[PBEsol on r2SCAN+rVV10 geometries] ferroelectric Pca2_1 HfO₂(001) film sandwiched between W(110) electrodes under short-circuit conditions, 8 cation planes thick, bcc W strained to fit the film, abrupt single-domain model, polarization counted from cubic fluorite, with 1 O removed for each outermost cation at its top interface (remark: not checked against measurements; such voltages were far off in lab checks, mostly with the wrong sign): built-in voltage Vbi (top minus bottom electron barrier, D = 0) = -0.72 V
[PBEsol on rescaled r2SCAN geometries] PtAl2 in Fm-3m, interstitial O, most stable site, O taken from O2 gas (remark: not checked against measurements; the lowest interstitial has a host atom off its site, which may take a high barrier to reach; in the undisturbed crystal it would dissolve less, bind to vacancies more strongly and perhaps move faster): solution energy without ZPE correction = -2.28 eV, impurity solution energy after r2SCAN zero-point correction = -2.26 eV
[rev-vdW-DF2//r2SCAN+rVV10] AlF₃/α-AlF₃(011̄2) with one AlF₃ unit added, reaction Al(acnac)3* → Al(acnac)3(g) (acnac = 4-iminopent-2-en-2-olate) at the added Al atom (originally bonded to 5 F), lateral cell area of 1.92 nm² (remark: not checked against measurements; a state may be metastable; crowded by its periodic images): desorption energy (E_des) of the etch product = 3.74 eV
[HSE06 ΔSCF on r2SCAN+rVV10 geometries] bare Cu2O(111), Al atom (in CH3AlCl; bonded to C and Cl, and to 2 O of the surface) of reacted AlMe2Cl (split into CH3AlCl (on Cu and O) and CH3O (with O from the slab, with no bond to the surface)), coverage 0.81 per nm² (remark: its lab check passed, but had no case like this; another termination may be more stable; the surface is metastable, as it has a lower form; its calibration, in a metal, may not carry over; other products may be lower): BE(Al 2p3/2) relative to E_vac of the surface prior to adsorption (single-line experimental calibration) = 79.41 eV
[DFT-HSE06] monoclinic ZrO2 in P21/c, La on Zr's site next to Ta on Zr's site, charge +1, spin 1/2, about C1 symmetry, nucleus: O with 1 Ta at 2.02 Å, 1 Zr at 2.08 Å, 1 O at 2.09 Å and 1 La at 2.40 Å, 2.09 Å from the atom with the most spin (remark: a lower, rearranged state exists): oxygen-17 hyperfine interaction tensor eigenvalue closest to zero = 6.84 MHz, ¹⁷O principal hyperfine coupling constant (middle by magnitude) = 7.67 MHz, ¹⁷O principal hyperfine coupling constant (largest in magnitude) = -189 MHz, core-polarization contribution to the ¹⁷O isotropic hyperfine coupling constant = 56.5 MHz
[harmonic transition-state theory on r2SCAN+rVV10//rev-vdW-DF2] NH₃* dissociation to NH₂* and H* on the Rh(211) surface with 1.7 preadsorbed EtCp ligands per nm², simulation cell of 1.78 nm² in the surface plane (remark: the same calculation in rev-vdW-DF2 missed its lab check on clean surfaces' barriers; the slab's lower magnetic state isn't used): log10 kf(200 °C) in s⁻¹ = 4.1, log10 kf(300 °C) in s⁻¹ = 5.5, log10 kf(400 °C) in s⁻¹ = 6.5, log10 of the reverse rate coefficient in s⁻¹ per surface site at 300 °C, for unit coverages of the reacting species = 0.9
[RPBE] Au-segregated Mo(001)/TiN(001) coincidence interface, one impurity atom per 0.79 nm², near-coincidence match of 8:9 surface cells, in-plane rotation 45°, misfit accommodated by straining TiN -0.7% and -0.7% (remark: the same calculation in r2SCAN missed its lab check; an idealized interface, with no sites tried inside the TiN): Rice-Wang strengthening energy per solute atom (positive = strengthening, negative = embrittling), solute remaining on the TiN surface = 1.70 eV
[r2SCAN+rVV10] Si₄O₅N₂ in the amorphous state, reaction Si-N + HBr → Si-Br + H-N of one molecule with one Si-N bond, cleavage of one typical 1.73 Å bond between the attacked Si (bonded to 2 O, 2 N) and N (bonded to 3 Si, at 123° and 125° to the cleaved bond) (remark: this method missed its lab check on reaction energies; a learned potential made the glass; the attacked bond doesn't fully break): energy of the product minus that of the free molecule plus the empty glass = 0.55 eV
[DFT-HSE06] hexagonal gallium nitride, gold interstitial, charge +2, spin 1/2, about Cs symmetry, nucleus: Ga with 4 N at 1.89 to 1.93 Å, 1.89 Å from the atom with the most spin, mean of 2 alike (remark: the isotropic part lacks core polarization): Fermi contact term for ⁶⁹Ga = -78.0 MHz, b(⁶⁹Ga) (axial hf term, A∥ = a + 2b) = 0.83 MHz
[optB88-vdW//rev-vdW-DF2] the reaction 2 Ni(EtCp)2(g) + 9/2 [AlH(CH3)2]2(g) → Ni2Al3(s) + 6 Al(CH3)3(g) + 4 cyclo[C(CHCH3)CHCHCHCH](g) + 13/2 H2(g) (remark: this method missed its lab check, putting depositions too far uphill): ΔEel for the reaction = 3.02 eV, reaction Gibbs energy at 200 °C with all gaseous species at partial pressures of 1 bar = -4.64 eV, reaction Gibbs energy at 300 °C with all gaseous species at partial pressures of 1 bar = -6.03 eV, reaction Gibbs energy at 400 °C with all gaseous species at partial pressures of 1 bar = -7.43 eV
[r2SCAN with HSE06 band edges] rutile MgF2 in P42/mnm, interstitial Ar, with the pure elements as reservoirs (remark: a lower state may be missing; not checked against measurements): formation energy with the Fermi level at midgap = 4.92 eV, stable charge state q at midgap EF = 0.00 e
[DFT-r2SCAN] amorphous multicomponent oxide with In, Ga and Zn cations in a mole ratio of 1:4:1, In atom (bonded to 6 O; 3.50 Å from the defect) at interstitial H (charge -1; as H on metal; nearest metals In at 1.7 Å, Ga at 2.6 Å, In at 2.7 Å, Ga at 2.8 Å and Zn at 2.8 Å) (remark: such values missed their lab check, which had only other elements; a learned potential made the glass; usually not the lowest form at this charge): nuclear quadrupole interaction constant C_Q(¹¹⁵In) = -174 MHz, quadrupole asymmetry parameter η = 0.85